DFT results

## fluorinated monoclinic HfO2(-111), with 18.3 F per nm², C atom (bonded to 3 H and Si; one of 3 alike) of intact adsorbed SiHMe3, coverage 0.76 per nm²
r2SCAN+rVV10 results
remark: the surface is metastable, as it has a lower form; a bond of the surface opens
r(C-H): 1.09 angstrom
r(C-Si): 1.85 angstrom
height z (z = 0 at the top heavy atom of the adsorbate-free surface): 1.7 angstrom

## H/Si(111) (1 ML, one H on each top Si), C atom (in C3H7O; bonded to 3 H and C; one of 2 alike) of reacted acetone (turned into C3H7O (with H from the slab, on Si)), coverage 0.87 per nm²
r2SCAN+rVV10 results
remark: other products may be lower
r(C-H): 1.09 angstrom
bonded C–C distance: 1.51 angstrom
height z (z = 0 at the top heavy atom of the adsorbate-free surface): 3.4 angstrom

## trimethylsilylated α-cristobalite SiO2(101) (2.4 OSiMe3/nm², 2.4 OH/nm²), C atom (in a molecule with no bond to the surface; bonded to H, 2 C and Zr; one of 5 alike) of intact adsorbed ZrCp(NMe2)3, coverage 0.61 per nm²
r2SCAN+rVV10 results
remark: one of several forms of this termination
r(C-H): 1.08 angstrom
shortest C–C bond length: 1.41 angstrom
upper end of the C–C bond-length range: 1.42 angstrom
r(C-Zr): 2.54 angstrom
height z (z = 0 at the top heavy atom of the adsorbate-free surface): 1.8 angstrom

## adsorbate-free Co (0001) facet, C atom (in CH3Al; bonded to 3 H and Al) of reacted AlMeCl2 (split into CH3Al (on Co) and 2 × Cl (on Co)), coverage 1.19 per nm²
r2SCAN+rVV10 results
remark: other products may be lower
r(C-H): 1.09 angstrom
r(C-Al): 1.94 angstrom
height z (z = 0 at the top heavy atom of the adsorbate-free surface): 3.9 angstrom